Q: What does r²SCAN give for YPd2GeSi in P4/nmm?
A: The nearest neighbours (Pd–Si) is 2.35 Å, the nearest neighbours (Pd–Ge) is 2.54 Å and the nearest neighbours (Y–Pd) is 3.16 Å.